Calculated properties

## monoclinic HfZrV₁₀ [C2/m, No. 12]
DFT (r2SCAN) results
Hf-site bond length averaged over the 14 nearest neighbours: 2.912 Å

## monoclinic HfNb₅ [C2/m, No. 12]
DFT (r2SCAN) results
Hf-site bond length averaged over the 14 nearest neighbours: 3.082 Å